First-principles data

compound	space group	theory	shear modulus [GPa]	Young's modulus [GPa]	expt.
monoclinic Ca4AsBr5	C2/m	r2SCAN meta-GGA	14	34	-
tetragonal scandium magnesium hydride (Sc2MgH2)	I4/mmm	r2SCAN meta-GGA	47	114	-
hexagonal Rb3Te2S	P-62m	r2SCAN+rVV10	7	18	-
rhombohedral barium rhodium silicide (BaRh12Si6)	R-3m	r2SCAN meta-GGA	64.9	172	-
Y4GaS2	Cmcm	r2SCAN meta-GGA	40.6	104	-
hexagonal strontium silver phosphide (SrAgP)	P6_3/mmc	r2SCAN+rVV10	42	103	-
MnFe2Co3	P4/mmm	DFT (PBEsol)	119	301	-
monoclinic SnHgAg2Te3S	Cm	r2SCAN+rVV10	13	34	-
monoclinic K3BS3	P2_1/c	r2SCAN meta-GGA	7	17	-
hexagonal dysprosium cobalt nickel carbide (DyCo3NiC)	P6/mmm	r2SCAN meta-GGA	76.8	202	-
BaCaMgP2	P3m1	r2SCAN meta-GGA	28	70	-
BiSbTe3	R3m	r2SCAN+rVV10	19	47	-
tetragonal Ta3Ga2 intermetallic	P4/mbm	r2SCAN meta-GGA	120	300	-
LiCaAsO4	Cmcm	r2SCAN meta-GGA	39	101	-
chalcopyrite ZnSnAs2	I-42d	r2SCAN meta-GGA	36	89.8	Young's modulus = 97.7 GPa
orthorhombic titanium molybdenum manganese boride (TiMo3Mn2B4)	Amm2	r2SCAN meta-GGA	185	445	-
orthorhombic RbOH	Cmc2_1	r2SCAN meta-GGA	13	33	-
tetragonal lithium osmium nitride (Li6OsN4)	P4_2/nmc	r2SCAN meta-GGA	66	159	-
rhombohedral titanium carbide (Ti8C5)	R-3m	r2SCAN meta-GGA	122	298	-
Li2CaO2	P-3m1	r2SCAN+rVV10	77	184	-
TiMoC2	R-3m	r2SCAN meta-GGA	219	531	-
orthorhombic manganese iron boride (MnFeB3)	Cmcm	r2SCAN meta-GGA	170	408	-
CsSnSbTe3	P21/m	r2SCAN+rVV10	12	30	-
Tm5AsS4	Immm	r2SCAN meta-GGA	56	142	-
orthorhombic cesium samarium manganese selenide (CsSmMnSe3)	Cmcm	r2SCAN+rVV10	17	43	-
tetragonal lanthanum aluminum oxide (La3Al2O7)	I4/mmm	r2SCAN meta-GGA	107	271	-
K2NiF4-type RuBa2O4	I4/mmm	r2SCAN meta-GGA	58	149	-
monoclinic zinc beryllium telluride (ZnBe2Te3)	Cc	r2SCAN+rVV10	36	89	-
Zr3GeO8	I-42m	r2SCAN meta-GGA	65	177	-
orthorhombic CdHg2Te2Se	Imm2	r2SCAN meta-GGA	14	38	-
hexagonal perovskite MgBa3Sb2O9	-	r2SCAN meta-GGA	58	147	-
B1 CaO	-	r2SCAN+rVV10	84	204	shear modulus = 76.1 GPa (lime, polycrystal, 298 K, 98% dense, ultrasonic interferometry), Young's modulus = 200 GPa (ceramic)